formula & symmetry & expt. & functional & result \\
\hline
rhombohedral molybdenum trioxide & R-3c, no. 167 & MoO3 (molybdite, Pnma): density 4.72 g/cm³; MoO3 (orthorhombic, Pnma): cohesive energy 2136 kJ/mol (atomization energy at 0 K) & DFT-r2SCAN & calculated density 4.70 g/cm³; atomization energy per atom 5.50 eV atom⁻¹ \\
tetragonal Au6Ti & I4/mmm, no. 139 & - & DFT-r2SCAN & calculated density 15.60 g/cm³; formation energy with respect to competing phases 241 meV atom⁻¹; atomization energy per atom 3.58 eV atom⁻¹; electronic DOS g(E_F) 0.40 per eV per atom \\
trigonal AlFeGaO6Rh & P3m1, no. 156 & - & r2SCAN+U & calculated density 5.75 g/cm³; formation energy with respect to competing phases 57 meV atom⁻¹ \\
ScSi3 & I4/mmm & - & DFT-r2SCAN & calculated density 2.98 g/cm³; formation energy with respect to competing phases 236 meV atom⁻¹; atomization energy per atom 4.71 eV atom⁻¹; electronic DOS g(E_F) 0.40 per eV per atom \\
BiIrO3 & R-3 & - & r2SCAN+rVV10 & calculated density 10.51 g/cm³; formation energy with respect to competing phases 237 meV atom⁻¹; atomization energy per atom 4.63 eV atom⁻¹ \\
cubic Pt2Se4Te & Fd-3m, no. 227 & - & r2SCAN+rVV10 & calculated density 8.02 g/cm³; formation energy with respect to competing phases 301 meV atom⁻¹; atomization energy per atom 3.73 eV atom⁻¹; electronic DOS g(E_F) 0.80 per eV per atom \\
Zn3In2O4 & P-3m1 & - & DFT-r2SCAN & calculated density 6.29 g/cm³; formation energy with respect to competing phases 17 meV atom⁻¹; atomization energy per atom 3.70 eV atom⁻¹; electronic DOS g(E_F) 0.10 per eV per atom \\
tetragonal GaGe2InTe & I-4m2, no. 119 & - & r2SCAN+rVV10 & calculated density 5.47 g/cm³; formation energy with respect to competing phases 47 meV atom⁻¹; atomization energy per atom 3.39 eV atom⁻¹ \\